Computed values

When the elementary step Al(C2H5)2(Cp)* -> Al(C2H5)2* + (Cp)* on the Al/Rh-terminated RhAl(110) slab is calculated with optB88-vdW//rev-vdW-DF2 (remark: the same calculation in rev-vdW-DF2 missed its lab check; an adsorbate's ring lies on the surface, and has nearly left its metal), the Ea from the adsorbed reactant is 0.58 eV.